Computed values

## Ga4Co2Fe [I4/mmm, tetragonal]
SevenNet-l3i5 (machine-learned potential) results
volume: 13.3 Å³/atom

## CaSr2BaO4 [Cmmm, orthorhombic], biaxial ε∥ = -1.6%, (001) plane
PBEsol results
remark: without LO-TO splitting
highest zone-center phonon frequency: 436 cm-1

## GeSiC [Imm2, orthorhombic], +1.5% strain applied along the [100] axis
vdW-DF3-opt2 results
volume: 14.5 Å³/atom

## MoSnS3Te [P3m1, trigonal]
r2SCAN+rVV10 results
volume: 22.0 Å³/atom

## Ba2TaSnO6 [P4/mmm], at 4 GPa
PBEsol results
density of states within about 0.2 eV of the Fermi level: 0.169 states/eV per atom

## BaSrSe2O8 [P-3m1]
MACE-MPA-0 (machine-learned potential) results
shear modulus (Hill average): 18.60 GPa
Young's modulus (Hill average): 49.50 GPa
elastic constant C11: 77.87 GPa
elastic constant C12: 40.32 GPa
elastic constant C13: 32.56 GPa
elastic constant C33: 73.00 GPa

## CoZrMg [Cmcm, orthorhombic]
HSE06 results
bulk modulus: 75 GPa

## AlScY2S6 [R3, rhombohedral]
MACE-MPA-0+D3(BJ) (machine-learned potential) results
formation energy: -1.87 eV/atom

## HgMg2S2Se [R3m]
MVS results
computed band gap: 1.98 eV

## Cs3KAg2Sb2 [Pm]
HSE06 results
computed band gap: 1.64 eV

## Ga2AgLiS4 [I-42m, tetragonal]
PBEsol results
volume: 20.2 Å³/atom

## AuAgO2 [Pmmm, orthorhombic]
PBEsol results
lowest optical phonon at the zone centre (negative if imaginary): 71.56 cm⁻¹

## PtRhMnSc [F-43m, cubic]
MS2 results
net magnetic moment: 1.20 μB/atom

## ZnMg4S4Te [Imm2, orthorhombic]
r2SCAN results
volume: 23.9 Å³/atom

## YAP (yttrium monoaluminate), pressure: 9 GPa
r2SCAN results
longest distance from Y to its first shell of neighbours: 2.548 Å
change in volume: -3.910 %

## SnMgLi2Te4 [P2/m, monoclinic]
vdW-DF2 results
density of states within about 0.2 eV of the Fermi level: 0.752 states/eV per atom